[DFT (r2SCAN)] ordered Zn0.5Cd0.5Al2O4 (C2/m): E_f = -2.6 eV/atom